r2SCAN predicts that orthorhombic Pt₄Sb (space group Imma) has an interband contribution to ε_2 at 3 eV of 19 and an interband contribution to ε_2 at 5 eV of 8.5.
r2SCAN gives tetragonal RhPt₃Cu₂ (space group P4/mmm) a zz component of the Rh electric-field-gradient tensor in its principal axis system of -3.55 ×10²¹ V/m², a rhodium electric field gradient (EFG) asymmetry parameter of 0.00, a zz component of the Cu electric-field-gradient tensor in its principal axis system of -0.28 ×10²¹ V/m², a copper electric field gradient (EFG) asymmetry parameter of 0.00, a magnitude of e²qQ/h at the Cu site of 1.51 MHz and a highest-frequency Cu NQR line of 0.756 MHz.
r2SCAN predicts that Ti3Ir3Al2 (space group R3m) has an E_above_hull of 19 meV atom⁻¹, a crystal binding energy relative to isolated atoms of 6.29 eV atom⁻¹, a volumetric mass density of 11.03 g cm⁻³ and a ΔE_f with SOC of -0.949 eV atom⁻¹.
r2SCAN predicts that trigonal Ba₆PtAg (space group P3̄1c) has a μ_0M_s of 0.013 T and a spin polarisation P(E_F) of -2 %.